First-principles data

crystal & space group & case & observed & theory & result \\
\hline
tetragonal RuCrSr2O6 & I4/m & transition: Curie & - & PBE force theorem & Curie–Weiss temperature from the magnetic force theorem -640 K \\
FeSeI & Pmn2$_1$ & - & - & r2SCAN+rVV10 & magnetization M 0.00 μB per atom \\
Ba$_2$SbCl & Pnma & gap: HSE06, wavelength: 589, thickness: 500 & - & an independent-particle absorption spectrum (r2SCAN+rVV10, shifted to HSE06's gap) & computed absorption onset relative to the band gap 0.01 eV; polarization anisotropy of the absorption onset 0.79 eV; linear absorption coefficient at a wavelength of 589 nm 5.06 per μm; maximum theoretical power conversion efficiency (PCE) of a solar absorber layer 500 nm thick 32.4 %; n(589 nm) 3.04; birefringence Δn at 589 nm 0.599 \\
Na$_2$Pd$_3$Si$_5$ & Ibam & - & - & r2SCAN & mass density 4.99 g/cm3; energy relative to competing phases 64 meV/atom; cohesive energy of the solid 4.11 eV per atom; density of states at the Fermi energy 0.31 per eV per atom \\
ThIrBr & P$\bar{3}$m1 & - & - & r2SCAN+rVV10 & computed direct gap E$_g$^dir 1.06 eV \\
HgSe & R-3 & - & HgSe (F-43m): band gap = 0.0 eV (zero-gap material) & HSE06 & computed direct gap E$_g$^dir 2.18 eV \\
LiCo(SO4)F & P-1 & - & - & r2SCAN & formation energy from the elements -1.84 eV per atom \\
Eu(OH)$_2$I & P2$_1$/m & - & - & PET-OMat, harmonic (on a structure that the potential relaxed and DFT didn't) & minimum optical mode frequency at Γ from a machine-learning force field (MLFF, imaginary modes negative) 40 cm-1; maximum phonon frequency at Γ from a machine-learned interatomic potential (no NAC) 3579 cm-1; lowest cell-doubling zone-boundary phonon frequency (MLIP, imaginary modes shown as negative) -105 cm-1; wavenumber of the largest imaginary mode from a machine-learned force field (written as negative, 0 if absent) -105 cm-1; maximum phonon frequency (machine-learning potential) 3581 cm-1 \\
rhombohedral EuLi4P2 & R-3m & - & - & r2SCAN+U & divalent-to-trivalent valence transition energy 1.07 eV per ion; volume contraction on going from the divalent to the trivalent state 8.0 % \\
TlTaF6 & Fm-3m & - & - & r2SCAN0 & average volume per atom 26.3 Å³ per atom \\
K$_2$ZnPdF$_6$ & P4/mmm & - & - & r2SCAN & magnetization M 0.00 μB per atom \\
IrAsTe & P2$_1$3 & - & - & HSE06 & computed direct gap E$_g$^dir 2.00 eV \\